{"formula": "amorphous indium gallium zinc oxide with an atomic ratio of In:Ga:Zn = 4:1:1", "case": "O atom (bonded to 4 In; 3.43 Å from the defect) at an O vacancy with one H 3.2 Å away (charge -1; as H on metal; the missing O was bonded to 2 In, 1 Ga and 1 Zn; the metals nearest to the vacant site are Ga at 1.5 Å, In at 1.9 Å, In at 2.1 Å, Ga at 3.7 Å and In at 3.8 Å)", "xc": "LAK on r2SCAN geometries", "remark": "such values missed their lab check; a learned potential made the glass; it may ionize in a larger cell; metals trap two of the electrons, and in HSE06 such forms are almost never as stable as charge +1; includes a lasting rearrangement of the glass", "electric quadrupole coupling constant C_Q of the O-17 nucleus [MHz]": -2.39}
{"formula": "amorphous In-Ga oxide (In:Ga = 3:1)", "case": "O atom (bonded to 3 In at 2.07 to 2.12 Å), defect-free, quenched sample 6", "xc": "LAK on r2SCAN geometries", "remark": "such values missed their lab check; a learned potential made the glass", "electric quadrupole coupling constant C_Q of the O-17 nucleus [MHz]": 3.90}
{"formula": "amorphous indium gallium zinc oxide with an atomic ratio of In:Ga:Zn = 2:1:2", "case": "O atom (bonded to 3 In; 3.16 Å from the defect) at an O vacancy with one H 2.2 Å away (charge -1; as H on metal; the missing O was bonded to 3 In and 1 Ga; the metals nearest to the vacant site are Ga at 1.6 Å, In at 2.2 Å, In at 2.5 Å, In at 2.5 Å and Ga at 3.4 Å)", "xc": "LAK on r2SCAN geometries", "remark": "such values missed their lab check; a learned potential made the glass; it may ionize in a larger cell; metals trap two of the electrons, and in HSE06 such forms are almost never as stable as charge +1", "electric quadrupole coupling constant C_Q of the O-17 nucleus [MHz]": 5.20}
{"formula": "amorphous indium gallium zinc oxide with an atomic ratio of In:Ga:Zn = 2:3:1", "case": "O atom (bonded to 2 In and 2 Ga; 3.38 Å from the defect) at interstitial H (charge +1; as a hydroxyl; nearest metals Ga at 2.6 Å, Ga at 2.6 Å, In at 2.7 Å, Zn at 2.8 Å and Ga at 2.8 Å)", "xc": "r²SCAN", "remark": "such values missed their lab check; a learned potential made the glass; includes a lasting rearrangement of the glass", "electric quadrupole coupling constant C_Q of the O-17 nucleus [MHz]": -3.86, "asymmetry parameter of the nuclear quadrupole interaction": 0.50}
{"formula": "amorphous indium gallium zinc oxide with an atomic ratio of In:Ga:Zn = 2:1:3", "case": "O atom (bonded to 2 In and 2 Zn; 2.63 Å from the defect) at an O vacancy holding two H (charge +2; as one H on metal and a hydroxyl; the missing O was bonded to 3 In and 1 Zn; nearest metals In at 2.1 Å, In at 2.1 Å, Zn at 2.5 Å, In at 2.6 Å and Zn at 3.2 Å)", "xc": "LAK on r2SCAN geometries", "remark": "such values missed their lab check; a learned potential made the glass", "electric quadrupole coupling constant C_Q of the O-17 nucleus [MHz]": -2.41}
{"formula": "amorphous InGaO_x (In/Ga = 1/1)", "case": "O atom (bonded to 4 Ga; to 3 Ga without the defect; 2.28 Å from the defect) at an O vacancy holding two H (charge +2; as one H on metal and a hydroxyl; the missing O was bonded to 3 Ga; nearest metals Ga at 1.9 Å, Ga at 2.0 Å, Ga at 2.4 Å, In at 3.3 Å and Ga at 3.3 Å)", "xc": "HSE06 on r2SCAN geometries", "remark": "such values missed their lab check; a learned potential made the glass", "electric quadrupole coupling constant C_Q of the O-17 nucleus [MHz]": 2.81}
{"formula": "amorphous InZnO_x (In/Zn = 1/5)", "case": "O atom (bonded to 2 In and 2 Zn; 2.90 Å from the defect) at an O vacancy holding one H (charge +1; as H on metal; the missing O was bonded to 4 Zn; nearest metals Zn at 1.9 Å, Zn at 2.0 Å, Zn at 2.0 Å, Zn at 2.6 Å and In at 3.0 Å)", "xc": "HSE06 on r2SCAN geometries", "remark": "such values missed their lab check; a learned potential made the glass; the sign means little, as η is near 1", "electric quadrupole coupling constant C_Q of the O-17 nucleus [MHz]": 2.16}
{"formula": "amorphous In-Ga oxide (In:Ga = 1:2)", "case": "O atom (bonded to 1 In and 2 Ga; 3.01 Å from the defect) at interstitial H (charge +1; as a hydroxyl; nearest metals Ga at 2.4 Å, In at 2.6 Å, In at 2.7 Å, In at 3.0 Å and Ga at 3.1 Å)", "xc": "LAK on r2SCAN geometries", "remark": "such values missed their lab check; a learned potential made the glass", "electric quadrupole coupling constant C_Q of the O-17 nucleus [MHz]": 4.31}